Simulation summary

[r²SCAN] Y2Ir5B4 in Fmmm (remark: metallic, and in good metals electrons carry most of the heat): Pugh's ratio B/G = 1.91, longitudinal wave velocity = 5.51 km s⁻¹, transverse speed of sound = 3.06 km s⁻¹, mean sound speed = 3.40 km s⁻¹, Debye temp. = 423 K, κ_min = 1.1 W m-1 K-1
[r²SCAN] YSc4Al5 in P4/mmm: shortest Sc–Al distance = 2.91 Å, shortest Y–Al distance = 3.11 Å
[r²SCAN] V4W5 in C2/m: mean interband ε″ (800–2500 nm) = 42
[HSE] LiAm(CO3)2 in C2/c: calculated smallest direct gap = 3.39 eV